Simulation summary

potassium tricyanomethide (P-1) | r2SCAN meta-GGA | average volume per atom 17.9 Å³/atom
Na3Eu2(BO3)3 (Amm2) | r2SCAN meta-GGA | CBM effective mass 13.00 m_0
NiPdPt2 (P4/mmm) | HSE06 hybrid DFT | calculated E_g 0.00 eV
RbReCl6 (R-3) | r2SCAN+rVV10 | resistivity × MFP, worst axis 158 ×10⁻¹⁶ Ω m² | current spin polarization 100 %
La10Ge3P3 (P-62m) | r2SCAN meta-GGA | lanthanum 5d occupation number per atom 2.1 | occupied La 5d band centre relative to E_F -1.74 eV | lanthanum 4f occupation number per atom 0.2 | occupied La 4f band centre relative to E_F -1.50 eV | germanium 4s occupation number per atom 1.4 | occupied Ge 4s band centre relative to E_F -7.89 eV
tellurium (Pnnm) | r2SCAN+rVV10 | shortest Te–Te bond length 2.75 Å
FeGa2Al6 (P-62m) | r2SCAN meta-GGA | iron 3d occupation number per atom 7.2 | occupied Fe 3d band centre relative to E_F -1.88 eV | gallium 4s occupation number per atom 1.1 | occupied Ga 4s band centre relative to E_F -6.46 eV | gallium 4p occupation number per atom 2.4 | occupied Ga 4p band centre relative to E_F -3.79 eV
Ta2V3Al (R-3m) | r2SCAN meta-GGA | average Ta Bader charge 0.14 e | average V Bader charge -0.10 e | average Al Bader charge 0.00 e